Simulation summary

reaction CrOBr3(g) → CrBr3(g) + O(g) by r2SCAN-D4//ωB97X-D3(BJ) (remark: not checked against measurements) → bond cleavage energy at 0 K 4.74 eV
the gas-phase dissociation SiH2(OH) → SiH2 + OH by B2GP-PLYP-D3(BJ)//ωB97X-D3(BJ) (remark: not checked against measurements) → bond cleavage energy at 0 K 4.30 eV